With r²SCAN, we obtain for F trapped at a vacancy of W in WN in Pm-3m (F next to 3 W, host N displaced off the lattice sites) (remark: not checked against measurements; the lowest interstitial has a host atom off its site, which may take a high barrier to reach; in the undisturbed crystal it would dissolve less, bind to vacancies much more strongly and perhaps move faster) a binding energy of interstitial F to the vacancy (positive if they attract, without zero-point energy) of 3.34 eV and a binding energy of interstitial F to the vacancy (positive if they attract, with zero-point energy) of 3.34 eV.